DFT-HSE06 predicts that the Ni-Al-Ga compound NiAlGa in Amm2 (using the NiZnGa cell parameters) has a computed band gap of 0.00 eV.